Compound & Symmetry & Functional & Result \\
\hline
NiFe2NbO6 & No. 146 & DFT-r2SCAN & maximum local moment m_max 3.69 μ_B; saturation magnetisation μ_0M_s 0.78 T; energy of the lowest non-ferromagnetic order relative to the ferromagnetic state -69 meV per magnetic atom \\
LiCuNiF6 & No. 102 & r2SCAN+U & density 4.30 g/cm3 \\
CdZn2InTe4 & No. 160 & r2SCAN+rVV10 & net magnetic moment μ 0.00 μB per atom \\
Ba2ThP2S & No. 194 & r2SCAN+rVV10 & bulk modulus B0 60 GPa \\